Al3Ni2 (P-3m1), vacancies created by randomly removing Al atoms, concentration 20% on the aluminum sublattice, 12.0 per 100 sites overall by LDA on PBEsol geometries (remark: the lattice partly rebuilt itself on relaxing; a cell changed shape, which a film might not allow) → electronic density of states at the Fermi energy, N(EF) 0.41 states/(eV atom)
Ga2O3 (amorphous), O atom (bonded to 4 Ga; 2.65 Å from the defect) at interstitial H (charge -1; as H on metal; nearest metals Ga at 1.5 Å, Ga at 2.7 Å, Ga at 2.9 Å, Ga at 3.1 Å and Ga at 3.4 Å) by r²SCAN (remark: not checked against measurements; a learned potential made the glass; usually not the lowest form at this charge; without the cell's charged background, about 0.2 eV higher per unit of positive charge; with the core hole its sign may differ) → O 1s binding energy shift in the initial-state approximation, relative to the O mean in the pristine film 0.23 eV, O 1s binding energy shift in the initial-state approximation, relative to the same atom without the defect -0.31 eV
amorphous In2O3, In atom (bonded to 5 O; 3.94 Å from the defect) at interstitial H (charge -1; as a hydroxyl; nearest metals In at 2.5 Å, In at 2.5 Å, In at 2.6 Å, In at 2.8 Å and In at 2.8 Å) by r²SCAN (remark: not checked against measurements; a learned potential made the glass; it may ionize in a larger cell; metals trap two of the electrons, and in HSE06 such forms are almost never as stable as charge +1; includes a lasting rearrangement of the glass; without the cell's charged background, about 0.2 eV higher per unit of positive charge; with the core hole its sign may differ) → In 1s binding energy shift in the initial-state approximation, relative to the In mean in the pristine film 0.01 eV, In 1s binding energy shift in the initial-state approximation, relative to the same atom without the defect 0.05 eV
Ru(cyclo[CH2CHCHCHCHCH])(C6H6) adsorbed on Ru/Si-terminated CsCl-type RuSi(110) by RPBE//rev-vdW-DF2 (remark: the same calculation in rev-vdW-DF2 missed its lab check) → ΔEf (vs. Ru(s), CH4(g), H2(g)) 16.78 eV